ScRuZn4 (F-43m); r2SCAN; electrons per atom (filled shells, Sc 3d): 2.2; band centre from the Fermi level (filled shells, Sc 3d): -1.50 eV; electrons per atom (filled shells, Ru 4d): 7.8; band centre from the Fermi level (filled shells, Ru 4d): -1.36 eV; electrons per atom (filled shells, Zn 3d): 9.9; band centre from the Fermi level (filled shells, Zn 3d): -7.31 eV
Cu2HgSiSe2S2 (C2); r2SCAN; electron mass (at 3° from the normal to the ab plane): 0.13 m_e; electron mass (along b): 0.13 m_e; electron mass (at 3° from a): 0.17 m_e
ordered ScMg0.25Zn0.75 (P4/mmm); r2SCAN; permittivity at 633 nm (ε1): -3.5; permittivity at 633 nm (ε2): 17
Ag4Zn4Ga (I4/mmm); r2SCAN; field gradient Vzz (Ga): -1.00 ×10²¹ V/m²; field gradient's asymmetry (Ga): 0.00; quadrupole coupling size (Ga): 4.14 MHz; highest NQR line (Ga): 2.07 MHz
LiPtCl4 (C2/c); r2SCAN+rVV10; mean Bader basin volume (Li): 3.5 Å³; mean Bader basin volume (Pt): 16.1 Å³; mean Bader basin volume (Cl): 26.9 Å³
Sr3PbF8 (I4/mmm); HSE06; calculated band gap: 6.78 eV
LaAm5N6 (C2/m); r2SCAN; magnetisation: 1.81 T; spin polarisation at Fermi level: 100 %
YSnF7 (P21); r2SCAN; mean Bader basin volume (Y): 11.8 Å³; mean Bader basin volume (Sn): 9.2 Å³; mean Bader basin volume (F): 15.4 Å³
V4O5(AsO4)2 (P1); HSE06; calculated band gap: 2.82 eV
TmCo4B (P6/mmm); r2SCAN; field gradient Vzz (B): -0.54 ×10²¹ V/m²; field gradient's asymmetry (B): 0.40; quadrupole coupling size (B): 0.532 MHz; highest NQR line (B): 0.273 MHz
K2RuTe3O12 (R-3m); HSE06; calculated least direct gap: 2.33 eV
LaYSb (I4/mmm); r2SCAN+rVV10; states at Fermi level with spin-orbit coupling: 0.77 per eV per atom